DFT results

formula, space group, system, theory, work function [eV]
orthorhombic InS, Pnnm, "(010) surface, 5.3 Å film", WC, 4.57
titanium(IV) telluride, -, nanosheet, rSCAN, 5.03
palladium, -, "slab model of the (110) surface, t ≈ 8 Å, outermost Pd atoms replaced with Ag", optB88-vdW, 4.72
ordered TiSe0.5S0.5 (11-20), P-6m2, 9.8 Å thick film, PBEsol, 3.82
W2Mo (10-10), P-3m1, 3.9 Å thick film, PBEsol, 4.34
HfZr2N3 (10-10), P-3m1, 5.5 Å thick film, PBEsol, 3.82
CoNiIn2 (110), P4/mmm, 4.4 Å thick film, PBEsol, 4.42
PtNiGeSi (010), P21/m, 3.6 Å thick film, PBE, 4.52